subsurface interstitial P under the Ni-terminated δ-Ni2Si(100) surface (axes b < a < c, 1.9 P atoms/nm², most stable site up to 2.15 Å deep) was studied in BEEF-vdW on rescaled rev-vdW-DF2 geometries (remark: the same calculation in rev-vdW-DF2 missed its lab check on pure metals; a host atom moved far off its site), where its ΔE vs. P(ads) equals 1.05 eV.